DFT results

compound & symmetry & case & method & remark & result \\
\hline
tetragonal Sc₅CoAg₄(110) & P4/mmm & 4.6 Å film & BEEF-vdW & doubtful: it includes the strain energy of another functional's geometry & surface energy 1.1 J/m² \\
rhombohedral Ru₂RhCoAl₄ & R3m & - & r2SCAN+SOC & - & DOS near EF (about ±0.2 eV) 0.358 states/eV per atom \\
tetragonal Pt₄Ag & I4/m & - & r²SCAN & - & DOS near EF (about ±0.2 eV) 1.100 states/eV per atom \\
cubic Sc₂Rh₆B(111) & Fm3̄m & 4.6 Å film & GGA-PBEsol & - & DOS near EF (about ±0.2 eV) 1.059 states/eV per atom \\
orthorhombic SnGe₁₁ & C222 & neutral vacant Ge site (site 1 of 5), 24-atom cell & GFN1-xTB (tight binding) & - & DOS near EF (about ±0.4 eV) 0.324 states/eV per atom \\
rhombohedral Ti₂RhNiSb₂(112̄0) & R3m & 10.5 Å film & r²SCAN & doubtful & E_vac − EF 4.3 eV \\
tetragonal Au₅Ag₄Zn & P4/mmm & - & SevenNet-0 (machine-learned potential) & - & bulk modulus 106 GPa \\
tetragonal Cu₂ZnGaTe₄ & I4̄2m & neutral Cu antisite on the Zn site, 32-atom cell & r2SCAN+SOC & - & DOS near EF (about ±0.4 eV) 0.442 states/eV per atom \\
rhombohedral Ga₈P₅Sb₃ & R3 & neutral Sb antisite on the Ga site (next to 4 P), 32-atom cell, from the pure elements & PET-OMat-S (machine-learned potential) & - & defect formation energy 0.7 eV \\
hexagonal HfAuAl & P6̄m2 & neutral vacant Au site, 36-atom cell & SCAN+rVV10 & doubtful & DOS near EF (about ±0.4 eV) 0.508 states/eV per atom \\
hexagonal LaIr₃Pt₂ & P6/mmm & - & r²SCAN & - & a 5.365 Å; cell length c 4.346 Å \\
Nb₄VC₅ & - & (110)-cut slab, about 9 Å thick ({321} on the underlying cubic axes), with Cr for the outermost Nb & GGA-PBEsol & - & calculated VBM–CBM gap 0.0 eV \\
cubic Y₂FeGa₆ & Fm3̄m & - & r²SCAN & - & DOS near EF (about ±0.2 eV) 0.326 states/eV per atom; spin polarization near EF -29.77 %; Hill-averaged shear modulus GH 36.30 GPa; polycrystalline Young's modulus (Hill) 95.55 GPa; second-order elastic constant C11 187.4 GPa; second-order elastic constant C12 36.13 GPa \\
TiMo3Ga2C2 & P3m1 & (11-20) surface, 4.5 Å film & r²SCAN & - & E_vac − EF 3.9 eV \\
tetragonal Ca₄AlSn₃ & I4/mcm & - & LDA & doubtful: it includes the strain energy of another functional's geometry & ΔHf -0.6 eV atom⁻¹ \\
monoclinic ScCuSSe(001) & C2/m & 11.7 Å film & HSE & - & IP 5.5 eV \\